Simulation summary

HSE06 gives the (100) surface of SrRuP in P4/nmm (8.0 Å film) an E_vac − EF of 3.45 eV. HSE12 gives CdI2-type hafnium ditelluride a DOS within ~0.4 eV of EF of 0.094 states/eV per atom. r2SCAN gives Mn substituting for Co in IrCo2Ni in P4/mmm (6.25% Mn) a DOS within ~0.4 eV of EF of 0.862 states/eV per atom, a spin polarisation of the electronic states near the Fermi level of -37.04 %, a net spin magnetization integrated over the cell of 45.54 μ_B and a maximum site-projected spin moment of 3.565 μ_B. r2SCAN predicts that a neutral lead vacancy (V_Pb) (site 3 of 3) in Pb5SnS6 in C2/m, no. 12 (36-atom cell) has an avg. 1NN radial relaxation around the defect (+ outward, − inward) of 0.107 angstrom and a maximum change in position of a host atom of 0.251 angstrom. PBEsol gives oxygen-site carbon (C_O) (4-fold site) in indium vanadate-V (1 in 32) a ΔE_sub of 5.93 eV. r2SCAN+rVV10 gives bismuth-site rhenium (Re_Bi) in GeBi2Te4 in R-3m, no. 166 (1 in 8) a ΔE_sub of 2.53 eV. r2SCAN predicts that SnSiO3 in R-3, no. 148 has a length of lattice vector a of 4.698 angstrom and a lattice parameter c of 22.34 angstrom. HSE06 gives Bi2S2Se(010) surface in Immm, no. 71 (13.8 Å film) a theoretical smallest direct gap of 1.614 eV.